{"compound": "CoMoTi2", "space_group": "Fm-3m, cubic", "method": "r2SCAN meta-GGA", "minimum titanium–cobalt bond distance d_min [Å]": 2.64, "minimum titanium–molybdenum bond distance d_min [Å]": 2.64}
{"compound": "AlBa2SiP", "space_group": "P21/m, monoclinic", "method": "r²SCAN+rVV10", "bulk modulus B [GPa]": 33}
{"compound": "AlGa3Ir2Ca2", "space_group": "Cm, monoclinic", "method": "r2SCAN meta-GGA", "mean Ca Bader volume [Å3]": 13.9, "mean Ir Bader volume [Å3]": 29.5, "mean Ga Bader volume [Å3]": 19.2, "mean Al Bader volume [Å3]": 11.7}
{"compound": "Mn8Co2C", "space_group": "Pmmm", "method": "r2SCAN meta-GGA", "3d-projected local density of states at the Fermi level per eV per manganese atom": 0.62, "3d-projected local density of states at the Fermi level per eV per cobalt atom": 0.32, "2p-projected local density of states at the Fermi level per eV per carbon atom": 0.28}